First-principles data

wurtzite AlN co-doped with Ca (16.7% of cation sites) and Sn (16.7% of cation sites), no applied stress, one SQS realization with cell contents Al32Ca8Sn8N48 by GGA-PBEsol (remark: not checked against measurements) -> cell parameter a 3.281 Å, cell length c 5.228 Å
zb-AlN:In with In on 4.17% of cation sites, no applied stress, one SQS realization with cell contents Al46In2N48 by r2SCAN+rVV10 (remark: not checked against measurements) -> cell parameter a 4.390 Å
Al0.67Sc0.33N in the flat-layer P6_3/mmc-type hexagonal structure (planarity imposed), 4.17% of cation sites occupied by Lu, no applied stress, one SQS realization with cell contents Al30Sc16Lu2N48 by r²SCAN (remark: not checked against measurements) -> cell parameter a 3.456 Å, cell length c 4.328 Å
TiN (space group Fm-3m) by RPBE -> unit-cell edge length a 4.273 Å; vs experiment: a = 4.242 Å (X-ray diffraction)
8.33 cation% La-doped layered hexagonal AlN (buckling suppressed, dopants filling complete columns parallel to c), unstrained Al44La4N48 supercell by GGA-PBEsol (remark: not checked against measurements) -> cell parameter a 3.429 Å, cell length c 4.158 Å
wurtzite Ga0.75Sc0.25N doped with 4.17% La on the cation sites, no applied stress, one SQS realization with cell contents Ga34Sc12La2N48 by r2SCAN+rVV10 (remark: not checked against measurements) -> cell parameter a 3.303 Å, cell length c 5.223 Å
wurtzite AlN with Zn on 8.33% of the cation sites and Si on 8.33% of the cation sites, (0001) film at -1% biaxial strain, one quasi-random Al40Zn4Si4N48 cell by r2SCAN+rVV10 (remark: not checked against measurements) -> cell parameter a 3.070 Å, cell length c 5.016 Å
zb-GaN:Nd with Nd on 33.3% of cation sites, no applied stress, one SQS realization with cell contents Ga32Nd16N48 by r2SCAN+rVV10 (remark: not checked against measurements) -> cell parameter a 4.794 Å
wurtzite AlN co-doped with Zn (8.33% of cation sites) and Si (8.33% of cation sites), no applied stress, one SQS realization with cell contents Al40Zn4Si4N48 by GGA-PBEsol (remark: not checked against measurements) -> cell parameter a 3.109 Å, cell length c 4.997 Å
polar orthorhombic (Pca21) Hf0.5Zr0.5O2 with Ca on 6.25% of the cation sites and compensating vacancies on 3.12% of the O sites, (001) film at -2% biaxial strain, one quasi-random Hf15Zr15Ca2O62 cell by GGA-PBEsol (remark: not checked against measurements) -> cell parameter a 5.144 Å, lattice constant b 4.939 Å, cell length c 5.169 Å
Ti-doped polar orthorhombic Hf0.5Zr0.5O2 (Pca2₁) with Ti on 25% of cation sites, no applied stress, one SQS realization with cell contents Hf12Zr12Ti8O64 by LDA (remark: not checked against measurements) -> cell parameter a 5.143 Å, lattice constant b 4.911 Å, cell length c 4.949 Å
wurtzite Al0.75Sc0.25N co-doped with Mg (2.08% of cation sites) and Si (2.08% of cation sites), no applied stress, one SQS realization with cell contents Al34Sc12SiMgN48 by r²SCAN (remark: not checked against measurements) -> cell parameter a 3.222 Å, cell length c 5.020 Å
Ba-doped SrTiO3 perovskite (3 Ba replacing Sr per 4 f.u.), lowest arrangement found, (001) film clamped to the lattice of SrMoO3, space group Pm, pseudocubic axes a ≤ b by LDA (remark: not checked against measurements; for one orientation of the dopants) -> lattice parameter along the a axis 3.919 Å, lattice parameter b 3.919 Å, unit-cell dimension c 3.930 Å, V per formula unit 60.37 Å³, average cation–anion–cation bond angle between linked octahedra 175.0 deg, maximum angular distortion of the unit cell from 90° 0.1 deg
BGe3Nb5 (space group P6_3/mcm) by r²SCAN -> unit-cell edge length a 7.742 Å, cell length c 5.326 Å
Al0.75Sc0.25N in the flat-layer P6_3/mmc-type hexagonal structure (planarity imposed), 8.33% of cation sites occupied by La, Al32Sc12La4N48 SQS supercell, one configuration, coherent with wurtzite (0001) at +1% biaxial strain by LDA (remark: not checked against measurements) -> cell parameter a 3.304 Å, cell length c 4.542 Å
rutile TiO2 supercell (8 formula units) with 1 Hf substituting for Ti, pseudomorphic (101) film on IrO2, P-1 phase, ideal rutile frame by GGA-PBEsol (remark: not checked against measurements; for one orientation of the dopants) -> lattice parameter along the a axis 4.653 Å, lattice parameter b 4.472 Å, unit-cell dimension c 2.991 Å, V per formula unit 31.12 Å³, maximum angular distortion of the unit cell from 90° 1.3 deg